First-principles data

Formula; Case; Method; Remark; Quadrupole coupling C_Q of ¹⁷O [MHz]; Field-gradient asymmetry η
amorphous In-Ga-Zn oxide (In:Ga:Zn = 2:1:1); "O atom (bonded to 2 In, 1 Ga and 1 Zn; 2.84 Å from the defect) at an O vacancy (charge 0; the missing O was bonded to 2 In, 1 Ga and 1 Zn; nearest metals Ga at 1.7 Å, In at 2.0 Å, In at 2.2 Å, Zn at 2.2 Å and Zn at 3.1 Å)"; r2SCAN; "such values missed their lab check; a learned potential made the glass; it may ionize in a larger cell"; -2.87; 0.39